PBEsol on HSE06 geometries run on diamond cubic silicon, interstitial Li adjacent to substitutional Pt (Li_i–Pt_Si), charge -1, spin 1, about Cs symmetry, nucleus: Pt with 4 Si at 2.32 to 2.35 Å and 1 Li at 2.45 Å, part of the defect and with the most spin (remark: transition-metal guests' couplings missed their lab check; the ground state is unsure; sensitive to the k-mesh; rough, as it's sensitive to the k-mesh; the orbital term is left out, and may be large) finished: ¹⁹⁵Pt dipolar hyperfine constant A_dip (A∥ = A_iso + 2A_dip) = -74.1 MHz
DD-PBE0 on HSE06 geometries run on w-aluminum nitride, Pt on the Al site (Pt_Al), charge +2, spin 1/2, about Cs symmetry, nucleus: Pt with 4 N at 1.97 to 2.03 Å, part of the defect and with the most spin (remark: transition-metal guests' couplings missed their lab check; the orbital term is left out, and may be large) finished: ¹⁹⁵Pt dipolar hyperfine constant A_dip (A∥ = A_iso + 2A_dip) = 287 MHz
PBEsol on HSE06 geometries run on zincite (zinc(II) oxide), Pt on the Zn site (Pt_Zn), charge -1, spin 1/2, about Cs symmetry, nucleus: Pt with 3 O at 2.04 to 2.29 Å and 2 Zn at 2.67 to 2.68 Å, part of the defect and with the most spin (remark: transition-metal guests' couplings missed their lab check; the orbital term is left out, and may be large) finished: ¹⁹⁵Pt dipolar hyperfine constant A_dip (A∥ = A_iso + 2A_dip) = -153 MHz
DD-PBE0 on HSE06 geometries run on corundum (aluminum oxide), Pt on the Al site (Pt_Al), charge -1, spin 1, about C3 symmetry, nucleus: Pt with 6 O at 2.09 to 2.22 Å, part of the defect and with the most spin (remark: transition-metal guests' couplings missed their lab check; the orbital term is left out, and may be large) finished: ¹⁹⁵Pt dipolar hyperfine constant A_dip (A∥ = A_iso + 2A_dip) = -25.1 MHz
r²SCAN on HSE06 geometries run on diamond-cubic germanium, substitutional Pt (Pt_Ge), at the measured lattice, charge +1, spin 1/2, about C3v symmetry, nucleus: Pt with 4 Ge at 2.41 Å, part of the defect and with the most spin (remark: transition-metal guests' couplings missed their lab check; sensitive to the k-mesh; rough, as it's sensitive to the k-mesh; the orbital term is left out, and may be large; in a test radical the isotropic part was over 25% off the all-electron value) finished: ¹⁹⁵Pt dipolar hyperfine constant A_dip (A∥ = A_iso + 2A_dip) = 239 MHz